Simulation summary

Calculations on a (112̄0) slab of GeSi₃C₃Sn (space group #160) (t_film = 6.7 Å) with r2SCAN meta-GGA yield an electron affinity of 4.31 eV. With SevenNet-0+D3(BJ) (machine-learned potential), we obtain for a neutral Te-on-In antisite in InSbSeTe2 (space group R3m) (35-atom cell, from the pure elements) a formation energy of 0.74 eV.